Computed values

* reaction AlH2(EtCp)* → AlH(EtCp)* + H* on Al-terminated Ni2Al3(10-11): rev-vdW-DF2 stretched Al-H bond length in the TS geometry (bond breaking) 2.56 Å, absolute value of the transition-state imaginary frequency, frozen slab 33 cm-1, net QTAIM charge on the adsorbate in the transition state -1.31 e, zero-point energy contribution to the forward activation barrier 0.03 eV